Within r2SCAN+rVV10, a neutral Cd vacancy in CdZnSe2 (space group P-4m2) (Cd-rich) is found to have a formation energy of 3.5 eV.

The (001) surface of α-cristobalite SiO2 (space group P41212) was studied in DFT (r2SCAN), where its surface energy equals 2.2 J m⁻². As measured, SiO2 (amorphous) has a mean surface energy of 0.26 J/m² (siloxane (Si-O-Si) surface).

Within r2SCANh, As₂Te₂S (space group P2₁/c) is found to have a magnetic moment of 0.0 μB per atom.

epsilon1-Cu₃Ge(100) surface (space group Pmmn) was studied in DFT-PBEsol, where its surface energy equals 1.2 J m⁻².

Within the study of adsorption in HSE06 (starting from r2SCAN's structures), wurtzite-derived Zn₃MoN₄(010) surface is found to have an E_ads(O) from HSE06 of 2.42 eV, an E_ads(S) from HSE06 of 0.46 eV and an E_ads(O) − E_ads(S) (HSE06) of 1.96 eV.

Within DFT (r2SCAN), intermetallic VCo (space group Pm-3m) is found to have a lowest antisite pair formation energy of 1.03 eV.

Ca3Zn2Ge3 (space group Cmcm) was studied in DFT (r2SCAN), where its enthalpy of formation equals -0.6 eV per atom.

Within DFT (r2SCAN), the calcium yttrium aluminum oxide CaYAlO₄ (space group I4mm) is found to have a theoretical density of 4.67 g cm⁻³, an E_hull (compound itself excluded from the hull) of 16 meV/atom and a cohesive energy of 6.52 eV per atom.